We ran DFT (PBEsol) on Ru substituting for Sr in Sr2SnO4 (P42/ncm) (1 in 8) and found that its total spin moment per cell is 4 Bohr magnetons.
We ran DFT (PBEsol) on Ni3PdSc4(10-10) (R-3m, rhombohedral) (3.9 Å film) and found that its N(E) within ~0.2 eV of E_F is 0.805 states/eV per atom.
When Se_{B} (3-fold site) in Fe2UB6 (Immm, orthorhombic) (1 in 18) is calculated with hybrid DFT (HSE06), the N(E) within ~0.4 eV of E_F is 0.223 states/eV per atom, the spin polarisation near the Fermi level is -11.26 %, the total spin moment per cell is 13.5 Bohr magnetons and the largest local spin magnetic moment μ_spin is 1.652 Bohr magnetons.
We ran optPBE-vdW on the (010) surface of TiAg2Cu3Al4 (Cm) (6.2 Å film) and found that its E_vac − E_F is 4.36 eV.
When NiNa2Se2 (Cmc2_1, orthorhombic) is calculated with hybrid DFT (HSE06), the theoretical band gap E_g is 1.95 eV.
We ran DFT (r2SCAN) on Ba_{Rb} (site 2 of 2) in KRb4H5 (R-3m, rhombohedral) (1 in 12) and found that its energy of substitution is 0.26 eV.
We ran DFT (r2SCAN) on Mo10W(1 0 0) (C2/m, monoclinic) (4.8 Å film) and found that its E_vac − E_F is 4.18 eV.
We ran DFT (PBEsol) on the (101) surface of Ag6Al (I4/mmm) (8.7 Å film) and found that its E_vac − E_F is 4.30 eV.
We ran DFT (r2SCAN) on K_{Sr} (8-fold site) in Sc2Sr3O6 (I4/mmm, tetragonal) (1 in 9) (remark: doubtful: the moment doesn't fit the electron count, so bands are partly filled on this k-mesh) and found that its theoretical widest DOS gap near the Fermi level E_F is 3.061 eV and its theoretical E_gap (HOMO-LUMO) is 0.000 eV.
When H_{i}^{0} in SnMnY2O6 (R3, rhombohedral) (40-atom cell) is calculated with optB88-vdW, the theoretical E_gap (HOMO-LUMO) is 0.179 eV.
We ran hybrid DFT (HSE06) on Y4PtAl3 (Pmm2) and found that its N(E) within ~0.4 eV of E_F is 0.610 states/eV per atom.
We ran DFT (r2SCAN) on AuZr3C(1 1 0) (Cmcm, orthorhombic) (6.5 Å film) and found that its average distance from each atom to its closest neighbor is 2.310 Å, its geometric slab thickness excluding atomic radii is 5.390 Å and its minimum interatomic distance is 2.077 Å.